DFT results

Calculations on monoclinic Ba<sub>2</sub>O<sub>8</sub>Pb<sub>3</sub> (C2/m) with r2SCAN yield a NN Pb–O separation of 2.16 Å and a NN Ba–O separation of 2.60 Å.
Calculations on Ba2ScInSe5 (Cmc21) with r2SCAN+rVV10 yield a shear modulus G of 23.9 GPa, an E-modulus of 60.4 GPa, a Poisson coefficient of 0.26, a density of 5.33 g/cm³, a hydrostatic bulk modulus of 41.4 GPa and a universal anisotropic index of 0.36.
With r2SCAN, we obtain for KInP2O7 (P21/c) an electron effective mass for density of states calculations of 0.53 m_e, a N<sub>C</sub> (300 K) of 9.8e+18 per cm³, an energy distance from the lowest conduction band to the next of 1.08 eV, a m<sub>h</sub>* of 5.0 m_e, a hole DOS effective mass of 6.9 m_e and an effective DOS N<sub>v</sub> (T = 300 K) of 4.5e+20 per cm³.
With r2SCAN, we obtain for LaPt4Cu (P-6m2) a ⟨q<sub>Bader</sub>⟩(La) of 1.78 e, a ⟨q<sub>Bader</sub>⟩(Pt) of -0.49 e and a ⟨q<sub>Bader</sub>⟩(Cu) of 0.19 e.
Calculations on orthorhombic GeLa<sub>2</sub>Te (Pmmn) with r2SCAN+rVV10 yield a ħω_p of 0.77 eV, an RMS Fermi velocity of 3.08 ×10⁵ m/s, an electrical resistivity times electron MFP of 276 ×10⁻¹⁶ Ω m², a lowest plasma frequency ω<sub>p</sub> of 0.63 eV, a max. plasma freq. of 0.85 eV and a best-axis ρλ of 236 ×10⁻¹⁶ Ω m².
With r2SCAN+rVV10, we obtain for La8SnBi4Te3 (R-3m) an atomic volume of 35.3 Å3/atom.
With r2SCAN+rVV10, we obtain for orthorhombic BeTe<sub>2</sub>Zn (Pmn2<sub>1</sub>) a m*<sub>h</sub>,a of 0.19 m_e, a hole eff. mass (c direction) of 0.57 m_e and a m*<sub>h</sub>,b of 6.1 m_e.
With r2SCAN, we obtain for tetragonal Ir<sub>4</sub>SnTiZn<sub>2</sub> (P4/mmm) a density of states at the Fermi level of 0.24 per eV per atom.
With r2SCAN, we obtain for tetragonal Au<sub>2</sub>Cu<sub>4</sub>Zn (I4/mmm) a real relative permittivity (n² − k²) at 633 nm of -14 and an ε<sub>2</sub> at 633 nm of 11.
Calculations on rhombohedral Fe<sub>3</sub>GaN (R-3m) with r2SCAN yield a real relative permittivity (n² − k²) at 633 nm of 4.3 and an ε<sub>2</sub> at 633 nm of 18.
Calculations on orthorhombic CuGa<sub>2</sub>Ru (Cmme) with r2SCAN yield an orbital-resolved DOS at E<sub>F</sub> for Ru 4d (eV⁻¹ per Ru atom) of 0.74, an orbital-resolved DOS at E<sub>F</sub> for Cu 3d (eV⁻¹ per Cu atom) of 0.070, an orbital-resolved DOS at E<sub>F</sub> for Ga 4s (eV⁻¹ per Ga atom) of 0.027 and an orbital-resolved DOS at E<sub>F</sub> for Ga 4p (eV⁻¹ per Ga atom) of 0.14.
Calculations on monoclinic CrFe<sub>6</sub>Mn<sub>2</sub> (C2/m) with r2SCAN yield a magnetic moment on the chromium atom of -2.94 Bohr magnetons and a magnetic moment on the manganese atom of 3.26 Bohr magnetons.
With r2SCAN shifted to the HSE06 gap with spin–orbit coupling, we obtain for monoclinic AgBi<sub>2</sub>ClS<sub>3</sub> (P2<sub>1</sub>/m) a theoretical absorption onset energy minus bandgap of 0.23 eV, an absorption threshold for vertical transitions at α = 10 μm⁻¹ of 1.97 eV, an optical absorption coefficient for vertical transitions at a wavelength of 589 nm of 18 per μm and an ideal solar cell efficiency for a 0.5 μm thick absorber with direct absorption only of 25.5 %.
Calculations on monoclinic MnNa<sub>2</sub>S<sub>3</sub> (C2/m) with r2SCAN yield a m*<sub>h</sub>,a of 0.88 m_e, a m*<sub>h</sub>,b of 0.98 m_e and a hole effective mass perpendicular to the ab plane of 7.8 m_e.
Calculations on chalcopyrite AIS with r2SCAN yield an EFG tensor eigenvalue V<sub>zz</sub> for Ag of 2.60 ×10²¹ V/m², an Ag-site field-gradient asymmetry parameter of 0.00, an EFG tensor eigenvalue V<sub>zz</sub> for In of -0.58 ×10²¹ V/m², an In-site field-gradient asymmetry parameter of 0.00, an abs(C<sub>Q</sub>) for In of 10.8 MHz and a position of the highest-frequency peak in the indium NQR spectrum of 1.79 MHz.
With r2SCAN, we obtain for orthorhombic C<sub>3</sub>La<sub>2</sub>W (Cmce) a NN W–C separation of 1.93 Å and a NN La–C separation of 2.63 Å.
With r2SCAN+rVV10 shifted to the HSE06 gap, we obtain for triclinic HgI<sub>3</sub>Pu (P-1) a refractive index in the long-wavelength limit of 2.11, an electronic dielectric constant of 4.44, a 589 nm refractive index of 1.94, a Δn (long-wavelength limit) of 0.119, an optical birefringence at 589 nm of 0.375 and an absorption threshold for vertical transitions at α = 1 μm⁻¹ of 1.68 eV.
With r2SCAN+rVV10, we obtain for MgCdPo2 (R3m) an electron effective mass for density of states calculations of 0.054 m_e, a N<sub>C</sub> (300 K) of 3.2e+17 per cm³, an energy distance from the lowest conduction band to the next of 1.58 eV, a m<sub>h</sub>* of 0.63 m_e, a hole DOS effective mass of 1.5 m_e and an effective DOS N<sub>v</sub> (T = 300 K) of 4.5e+19 per cm³.
Calculations on sodium lithium protactinium telluride (NaLiPaTe3) (Cmcm, #63) with r2SCAN+rVV10 shifted to the HSE06 gap yield a refractive index in the long-wavelength limit of 2.48, an electronic dielectric constant of 6.16, a 589 nm refractive index of 2.67, a Δn (long-wavelength limit) of 0.168, an optical birefringence at 589 nm of 0.217 and an absorption threshold for vertical transitions at α = 1 μm⁻¹ of 2.48 eV.
Calculations on monoclinic BiO<sub>3</sub>Pd (P2<sub>1</sub>/m) with r2SCAN yield a bulk modulus of 137 GPa.
Calculations on monoclinic Ba<sub>20</sub>O<sub>39</sub>Ta<sub>8</sub> (C2) with r2SCAN yield a DOS at the Fermi level (SOC included) of 0.06 per eV per atom.
With r2SCAN+rVV10, we obtain for K2YSbSe4 (P2/m) an EFG tensor eigenvalue V<sub>zz</sub> for Y of 1.66 ×10²¹ V/m², an Y-site field-gradient asymmetry parameter of 0.27, an EFG tensor eigenvalue V<sub>zz</sub> for Sb of 1.88 ×10²¹ V/m², a Sb-site field-gradient asymmetry parameter of 0.65, an abs(C<sub>Q</sub>) for Sb of 24.7 MHz and a position of the highest-frequency peak in the antimony NQR spectrum of 6.92 MHz.
With r2SCAN, we obtain for ZnGa5Bi (P4/mmm) a ⟨q<sub>Bader</sub>⟩(Zn) of 0.11 e, a ⟨q<sub>Bader</sub>⟩(Ga) of -0.03 e and a ⟨q<sub>Bader</sub>⟩(Bi) of 0.05 e.
With r2SCAN+rVV10, we obtain for trigonal B<sub>2</sub>CaO<sub>6</sub>Zn<sub>2</sub> (P-3) a theoretical E<sub>g</sub> (direct) of 4.26 eV.